DFT results

1. isolated neutral Ni–Ni atom pair, lowest-energy electronic state found: scalar-relativistic r2SCAN energy spacing of the two most stable electronic configurations identified at an interatomic distance of 0.9 Å 0.15 eV, energy spacing of the two most stable electronic configurations identified at an interatomic distance of 1 Å 0.26 eV, energy spacing of the two most stable electronic configurations identified at an interatomic distance of 1.1 Å 0.08 eV, energy spacing of the two most stable electronic configurations identified at an interatomic distance of 1.3 Å 0.11 eV, energy spacing of the two most stable electronic configurations identified at an interatomic distance of 1.4 Å 0.31 eV, energy spacing of the two most stable electronic configurations identified at an interatomic distance of 1.5 Å 0.14 eV